Computed values

The (10-10) surface of Sc2HfB6 (P6/mmm) (18.8 Å film) was studied in mBEEF, where its density of states within about 0.2 eV of the Fermi level equals 0.275 states/eV per atom. Ti7AlO12 (P1) was studied in r2SCAN (remark: doubtful: the reference from which the result counts may be unsound), where its energy of mixing from Al2O3 and Ti2O3 in the Pbcn structure equals 0.330 meV/atom. Within LDA, the Ti2VSi2 (100) surface (P4/mbm) (d_slab = 9.6 Å) (remark: doubtful: it includes the strain energy of another functional's geometry) is found to have a surface energy of 3.0 J/m². Te(Se) (site 1 of 2) in ordered BaS0.25Se0.75 (Pmmm) (with 16.7% tellurium) was studied in MN12-SX, where its theoretical widest gap near the Fermi level equals 2.529 eV and its theoretical gap between filled and empty levels equals 2.529 eV.